At the r2SCAN level, the (122) surface of Ti4Ni2As3 (Amm2) (no spin) shows a surface energy per unit area of 1.66 J/m2.
At the r2SCAN level, the (30-31) surface of PrFeCo4 (P-6m2) shows a surface energy per unit area of 1.89 J/m2.
According to r2SCAN, a (113)-oriented surface of Au$_{2}$Ni$_{4}$Si$_{7}$ (C2/m) (ISPIN = 1) has a surface energy per unit area of 1.52 J/m2.
At the r2SCAN level, the (10-12) surface of La2GdO3 (P-3m1) shows a surface energy per unit area of 0.88 J/m2.
At the r2SCAN level, a (114)-oriented surface of Ga$_{2}$Fe$_{5}$Si (I4/mmm) shows a surface energy per unit area of 1.51 J/m2.
At the r2SCAN+rVV10 level, the (100) surface of BiTeSe4 (P2/m) shows a surface energy per unit area of 0.19 J/m2.
According to r2SCAN, a (10-10)-oriented surface of Mn$_{3}$N (P6$_{3}$22) has a surface energy per unit area of 1.48 J/m2.
At the r2SCAN level, a (001)-oriented surface of PtFe$_{8}$ (I4/mmm) shows a surface energy per unit area of 2.28 J/m2.
According to r2SCAN, a (110)-oriented surface of TiMnSr$_{3}$O$_{7}$ (I4mm) has a surface energy per unit area of 1.12 J/m2.
According to r2SCAN, a (110)-oriented surface of VNbBa$_{2}$O$_{6}$ (I4/mmm) has a surface energy per unit area of 1.18 J/m2.
At the r2SCAN level, the (010) surface of ZrSnO4 (P2/c) shows a surface energy per unit area of 1.44 J/m2.
According to r2SCAN, a (211)-oriented surface of Zn$_{16}$Cu$_{7}$Zr$_{6}$ (Fm-3m) has a surface energy per unit area of 1.77 J/m2.
According to r2SCAN, a (101)-oriented surface of AlGaZnS$_{4}$ (I-4) has a surface energy per unit area of 0.73 J/m2.
At the r2SCAN+rVV10 level, the (11-21) surface of Sr2(NO3)(OH)3 (P-62m) (remark: may be polar) shows a surface energy per unit area of 0.73 J/m2.
According to r2SCAN+rVV10, a (100)-oriented surface of POBr$_{2}$F (P2$_{1}$/c) (remark: perhaps lowered by a distortion) has a surface energy per unit area of 0.11 J/m2.
According to r2SCAN, a (122)-oriented surface of GaCo$_{4}$Fe$_{7}$ (P-1) has a surface energy per unit area of 2.43 J/m2.